DFT results

1. La2Ge2Te (R-3m, no. 166): GGA-PBEsol (remark: without LO-TO splitting) highest-frequency Γ mode without LO–TO splitting 179 1/cm
2. Zn2InMg (Cmmm, no. 65): r²SCAN mean density of states in a window of roughly ±0.2 eV centred on EF 0.309 states/eV per atom, ⟨vF⟩ 12.77 10⁵ m/s, direction-averaged ωp 9.211 eV, ρ × λ (directional average) 8.382 10⁻¹⁶ Ω m²